Simulation summary

r2SCAN on HSE06 geometries predicts that the carbon–tin complex (C_O–Sn_Ga) in monoclinic gallium sesquioxide (charge 0, spin 1/2, on the Ga site with 6 O at a mean 2.00 Å and the O site with 3 Ga at a mean 1.87 Å, about Cs symmetry, nucleus: C with 2 Ga at 1.87 Å and 1 Sn at 2.01 Å, part of the defect and with the most spin) (remark: this charge is never the stable one; in a test radical the isotropic part was over 25% off the all-electron value) has an isotropic ¹³C hyperfine coupling constant of 156 MHz and a dipolar part of the ¹³C hyperfine interaction, (A∥ − A_iso)/2 of 72.2 MHz. HSE06 on r2SCAN geometries gives heavily manganese-doped β-Ga₂O₃ (C2/m) with dopants occupying 8.33% of the gallium sites (3.2×10²¹ atoms/cm³) (uncharged dopants in a regular array, each next to 6 oxygen atoms, r2SCAN lattice as before doping, mirror-only site symmetry, SOC ignored) (remark: not checked against measurements; another form is close in energy, and other methods may prefer it) a supercell magnetic moment per dopant atom of 4 Bohr magnetons, a Mn local moment of 3.76 Bohr magnetons and a magnetic moment on the neighbours of Mn of 0.08 Bohr magnetons. r2SCAN+rVV10 predicts that the band of the O-H stretch of weakly hydrogen-bonded OH bonded to three Zn (one mode per cell) at the reacting site after the step O-H* + MoO2Cl2 → O-MoO2Cl* + HCl on OH-terminated wurtzite ZnO(0001) (5.6 bridging OH nm⁻²) (1.1 nm² per periodic cell) (remark: such values missed their lab check in r2SCAN+rVV10; the slab has an unscreened polarization field; the product may have lower forms; rough for a hydrogen-bonded group) has a fundamental frequency in the Morse oscillator model of 3595 1/cm. DD-PBE0 on HSE06 geometries gives technetium incorporated on the silicon sublattice (Tc_Si) in α-quartz silicon(IV) oxide (charge +1, spin 1, about C2 symmetry, nucleus: O with 1 Si at 1.66 Å and 1 Tc at 1.80 Å, 1.8 Å from the atom with the most spin, mean of 2 alike) an isotropic part of the ¹⁷O hyperfine tensor of -7.72 MHz, a ¹⁷O dipolar hyperfine coupling T (A∥ = a_iso + 2T) of 6.44 MHz, a ¹⁷O NQCC of -5.35 MHz and a spin density integrated over the atom's Voronoi cell of 0.124 electrons.